Simulation summary

Compound; Symmetry; Case; Theory; Remark; Result
RbBrF6; R-3m, no. 166; under biaxial strain of +3% in the (10-10) plane, other dimensions fixed; PET-OMat-S (machine-learned potential); -; lowest optical phonon at the zone centre (negative if imaginary) -67.17 cm⁻¹
TaRu2RhAl2; P4mm, no. 99; -; PBEsol; -; "lowest optical phonon at the zone centre (negative if imaginary) 98.96 cm⁻¹; resistivity from phonons at 300 K (in the basal plane) 29.85 μΩ cm; resistivity from phonons at 300 K (along c) 62.17 μΩ cm; electron-phonon coupling constant λ 0.636; electrons' mean free path at 300 K 10.75 nm"
ordered In0.5Al0.5As0.75P0.25; R3m, no. 160; -; PET-MAD-S 1.6 (machine-learned potential); -; lowest optical phonon at the zone centre (negative if imaginary) 45.12 cm⁻¹
Pd5SnSe2; I4/mmm, no. 139; -3% isotropic strain within the (001) plane; rVV10; -; lowest optical phonon at the zone centre (negative if imaginary) 58.03 cm⁻¹
Ir2MgAl; P4/mmm, no. 123; -; HSE03; -; lowest optical phonon at the zone centre (negative if imaginary) 120.0 cm⁻¹
LaZrPO6; P312, no. 149; -; r2SCAN; -; "lowest optical phonon at the zone centre (negative if imaginary) 72.05 cm⁻¹; mean electronic relative permittivity 3.888; long-wavelength refractive index (mean over directions) 1.972; birefringence (extraordinary less ordinary index) -0.109"
Cu2CrS4; I-42m, no. 121; -; rVV10; -; lowest optical phonon at the zone centre (negative if imaginary) 90.22 cm⁻¹
ScCd2; P6/mmm, no. 191; -; PBEsol; -; lowest optical phonon at the zone centre (negative if imaginary) 61.50 cm⁻¹
Sc3As2S; Immm, no. 71; P = 20 GPa; PET-MAD-S 1.6 (machine-learned potential); -; lowest optical phonon at the zone centre (negative if imaginary) 94.85 cm⁻¹
Si2C3; I-4m2, no. 119; P = 2.5 GPa; PBEsol; -; "lowest optical phonon at the zone centre (negative if imaginary) 226.0 cm⁻¹; mean lattice thermal conductivity at 300 K 84.99 W/(m K); lattice thermal conductivity across the c axis at 300 K 91.90 W/(m K); mean lattice thermal conductivity at 300 K with a single isotope of each element 90.48 W/(m K)"
Co3Ga2B2; Cmmm, no. 65; in the unit cell of Co3Al2B2; PBEsol; -; lowest optical phonon at the zone centre (negative if imaginary) 80.72 cm⁻¹
Y2N; I41/amd, no. 141; -; PBEsol; -; lowest optical phonon at the zone centre (negative if imaginary) 133.7 cm⁻¹
Sr2PdAl; R3m, no. 160; -; PBEsol; -; "lowest optical phonon at the zone centre (negative if imaginary) 68.60 cm⁻¹; resistivity from phonons at 300 K (in the basal plane) 27.23 μΩ cm; resistivity from phonons at 300 K (along c) 29.96 μΩ cm; electron-phonon coupling constant λ 0.335; electrons' mean free path at 300 K 6.682 nm"
MgZn5Se6; P3m1, no. 156; -; r2SCAN; -; "lowest optical phonon at the zone centre (negative if imaginary) 30.22 cm⁻¹; mean electronic relative permittivity 5.973; long-wavelength refractive index (mean over directions) 2.444"
MgZrZn; P4/nmm, no. 129; under biaxial strain of +3.6% in the (001) plane, other dimensions fixed; PET-MAD-S 1.6 (machine-learned potential); doubtful: it relaxed to a cell whose proportions differ from the given one's by over 8%; lowest optical phonon at the zone centre (negative if imaginary) 81.00 cm⁻¹
ZrNbAs; I4/mmm, no. 139; -; HSE06; -; lowest optical phonon at the zone centre (negative if imaginary) 118.0 cm⁻¹